According to HSE, ZnAsP (I2₁2₁2₁) has a calculated lowest direct bandgap of 2.203 eV, a hole effective mass (harmonic mean over directions) of 0.238 m0, an isotropic shear modulus μ (Hill approximation) of 36.46 GPa, an E_VRH of 89.78 GPa, a Poisson's ratio νH in the Hill approximation of 0.231 and a speed of sound (longitudinal, polycrystalline) of 4.708 km s⁻¹.